Simulation summary

Q: What does r2SCAN+rVV10 give for Se5S (C2)?
A: The formation enthalpy is 0.0 eV per atom.

Task: estimate the r²SCAN result for CaNdAlO4 (Cmmm).
Answer: formation enthalpy -3.5 eV per atom

Task: estimate the HSEsol result for SrNiO2 (R-3).
Answer: formation enthalpy -2.0 eV per atom

Q: What does r²SCAN give for Ca2ZrO4 (Pbam)?
A: The formation enthalpy is -3.5 eV per atom.

Q: What does r2SCAN+rVV10 give for Na2MgSiS4 (I-42m)?
A: The formation enthalpy is -1.3 eV per atom.

Task: estimate the r²SCAN result for NaSrCaSiO4F (P21/c).
Answer: formation enthalpy -3.2 eV per atom

Q: What does r2SCAN+rVV10 give for CsSn15Te15F (P1)?
A: The formation enthalpy is -0.4 eV per atom.

Task: estimate the r2SCAN+U result for Ba4Mn4MoO3(PO4)(P2O7)3 (P1).
Answer: formation enthalpy -2.7 eV per atom

Q: What does r²SCAN give for Fe4AlB4 (Immm)?
A: The formation enthalpy is -0.3 eV per atom.

Q: What does r²SCAN give for NaHf3Zr6Al6C12Bi2 (R-3m)?
A: The formation enthalpy is -0.7 eV per atom.

Task: estimate the r²SCAN result for NbVC2 (P63/mmc).
Answer: formation enthalpy -0.5 eV per atom

Q: What does r²SCAN give for Hf3Ti6Sn2C6Sb4 (P-31m)?
A: The formation enthalpy is -0.7 eV per atom.